Calculated properties

We ran DFT-r2SCAN on pyrite-type PbO2 (110) [Pa-3] (d_slab = 7.6 Å) and found that its electron affinity is 6.84 eV.
When the (100) surface of In4AlP4Sb [I-4m2] (8.4 Å film) is calculated with HSEsol+SOC (remark: doubtful: this k-mesh is coarse for a metal), the electron affinity is 3.88 eV.
We ran rev-vdW-DF2 on a 2D slab of S1 Te1 W1 [P6_3mc] (N = 2 layers) (remark: doubtful) and found that its electron affinity is 3.27 eV.
We ran sX-LDA on F4 Zr1 (001) [P2_1/c] (d_slab = 7.7 Å) and found that its electron affinity is 5.34 eV.